Simulation summary

Compound, Space group, System, Method, Remark, Result
HfZrO4, Pc, "Co on Hf's site, polar orthorhombic phase, Hf and Zr in alternate (001) planes, charge -1, spin 2, about C1 symmetry", DD-PBE0 on HSE06 geometries, -, total cobalt spin population 3.16 electrons; total hafnium spin population 0.01 electrons; total oxygen spin population 0.82 electrons; total zirconium spin population 0.02 electrons
rutile titanium(IV) oxide, No. 136, "Co on the Ti site, Q = +1, S = 1, ~C1", DFT-HSE06, this charge is never the stable one, total cobalt spin population 0.30 electrons; total oxygen spin population 1.77 electrons; total titanium spin population -0.07 electrons
hexagonal lanthanum sesquioxide, -, "Co on the La site, q = +2, S = 3, approx. Cs point group", DD-PBE0 on HSE06 geometries, "a lower, rearranged state exists", total cobalt spin population 3.22 electrons; total lanthanum spin population 0.02 electrons; total oxygen spin population 2.76 electrons